rhombohedral Sn3Si4C3 (R3m) | AM05 (remark: doubtful: it includes the strain energy of another functional's geometry) | ΔH_f: 0.61 eV atom⁻¹